[hybrid DFT (HSE06)] Hf2Nb3C5 in C2/m, Ta substituting for Nb (site 1 of 2), 1 in 9: density of states within about 0.4 eV of the Fermi level = 0.232 states/eV per atom
[DFT (r2SCAN)] dinickel germanide in P6₃/mmc, #194, Mn dopant on a Ge site (Mn_{Ge}), 8.33% Mn: density of states within about 0.4 eV of the Fermi level = 0.547 states/eV per atom, spin polarisation near the Fermi level = -3.91 %, net spin moment of the cell = 5.472 μB, largest spin moment on one atom = 3.844 μB
[DFT (r2SCAN)] Ca2ScPt4Si3 in C222: density of states within about 0.4 eV of the Fermi level = 0.510 states/eV per atom
[r2SCAN+rVV10] Hf₂Ga₂Al in Fdd2, #43, neutral Ga-on-Al antisite defect (Ga_{Al}), 30-atom cell: density of states within about 0.4 eV of the Fermi level = 0.446 states/eV per atom
[HLE17] Ca2Ir3Si in R-3m, Ni substituting for Si, 1 in 4: density of states within about 0.4 eV of the Fermi level = 0.538 states/eV per atom
[DFT (LDA)] Ta₃TiC₂Sn₂ in P3m1, #156, neutral native Ta interstitial (Taᵢ), 32-atom cell: density of states within about 0.4 eV of the Fermi level = 0.526 states/eV per atom
[rev-vdW-DF2] fluorite-type cobalt disilicide, Ti dopant on a Si site (Ti_{Si}), 1 in 16: density of states within about 0.4 eV of the Fermi level = 0.409 states/eV per atom
[HSEsol+SOC] CaAgAl₆ in P4/mmm, #123: density of states within about 0.4 eV of the Fermi level = 0.213 states/eV per atom
[hybrid DFT (HSE06)] rock-salt TiC in Fm-3m, Cu substituting for Ti, 1 in 16: density of states within about 0.4 eV of the Fermi level = 0.143 states/eV per atom
[TM] Y18Sn6PTe11 in C2: density of states within about 0.4 eV of the Fermi level = 0.305 states/eV per atom
[r2SCAN+SOC] Sr₂RuGa₆ in P3̄, #147, Cd dopant on a Ga site (Cd_{Ga}), 1 in 18: density of states within about 0.4 eV of the Fermi level = 0.425 states/eV per atom
[vdW-DF] Nb₄MnRuIr₆ in C2/m, #12: density of states within about 0.4 eV of the Fermi level = 0.642 states/eV per atom, spin polarisation near the Fermi level = -12.27 %, largest spin moment on one atom = 2.357 μB
[hybrid DFT (HSE06)] La₂TiRh₄Si₃ in C222, #21: density of states within about 0.4 eV of the Fermi level = 0.470 states/eV per atom
[r2SCAN+D3(BJ)] Hf₃NbS₈ in P3̄m1, #164, As dopant on a S site (As_{S}) (site 3 of 4), 1 in 24: density of states within about 0.4 eV of the Fermi level = 0.340 states/eV per atom
[r2SCAN-L] Ta₄AlS₈ in F4̄3m, #216: density of states within about 0.4 eV of the Fermi level = 0.466 states/eV per atom
[optPBE-vdW] MnFe2Pd4Ni5 in P4/mmm, Cu substituting for Mn, 1 in 4: density of states within about 0.4 eV of the Fermi level = 0.948 states/eV per atom, spin polarisation near the Fermi level = -42.49 %, net spin moment of the cell = 51.08 μB, largest spin moment on one atom = 3.261 μB